Calculated properties

* 4H-SiC (P63mc), iron replacing carbon, polytype 4H, neutral defect, Fe relaxed away from the quasi-cubic C position, resembling a vacancy–interstitial pair: PBEsol (partly with r2SCAN force constants) + T-matrix (remark: not checked against measurements; from a small supercell, whose images affect the defect strongly) resonant phonon-scattering frequency 3.7 THz
* diamond cubic Si (Fd-3m), interstitial F, charge -1: PBEsol (partly with r2SCAN force constants) + T-matrix (remark: not checked against measurements) resonant phonon-scattering frequency 2.6 THz